First-principles data

GGA-PBEsol predicts that MgTaCo2 (space group P4/mmm, #123) (+0.8% (001) biaxial strain) has a magnetic moment per atom of 0.11 μB/atom.

GGA-PBEsol predicts that Mg2ZnCo2O5 (space group Imm2) has a magnetic moment per atom of 0.60 μB/atom.

DFT-LDA predicts that Mn2OSe (space group I-42d) (remark: not the ground state) has a magnetic moment per atom of 2.48 μB/atom.

r²SCAN predicts that Mg3VO4 (space group P2/c) (-1.2% biaxial strain in the (100) plane) has a magnetic moment per atom of 0.00 μB/atom.

GGA-PBEsol gives SrFe2F6 (space group P-31m, #162) a magnetic moment per atom of 0.89 μB/atom.

GGA-PBEsol gives FeNbO4 (ferric niobate) (space group Pnc2, #30) (remark: not the ground state) a magnetic moment per atom of 0.83 μB/atom.

MS0 gives 1T-VTe2 (space group P-3m1) (-4.5% biaxial strain in the (0001) plane) a magnetic moment per atom of 0.48 μB/atom.

AM05+U+SOC gives MnHg3Se4 (space group P-42m, #111) a magnetic moment per atom of 0.00 μB/atom.

HSE predicts that MnFe2Ni (space group R-3m, #166) has a magnetic moment per atom of 2.72 μB/atom.

HSE gives Co3IrNi (space group Cm, #8) a magnetic moment per atom of 1.62 μB/atom.

HSE gives BaIrPdO6 (space group P312, #149) a magnetic moment per atom of 0.33 μB/atom.

r²SCAN predicts that antiperovskite Mn3ZnN has a magnetic moment per atom of 2.06 μB/atom.

Experiment gives LaMnSi (P4/nmm) a saturation moment per atom of 0.08 μB (PbFCl type). HSEsol predicts that LaMnSi (space group P4/nmm) has a magnetic moment per atom of 1.10 μB/atom.

TASK gives VB2F8 (space group C2/m, #12) a magnetic moment per atom of 0.27 μB/atom.

PBEsol+SOC gives CoPdNi4 (space group Cmmm, #65) a magnetic moment per atom of 0.79 μB/atom.

PBEsol+SOC predicts that ZrIrCoAl (space group F-43m, #216) (+2.4% (001) biaxial strain) has a magnetic moment per atom of 0.25 μB/atom.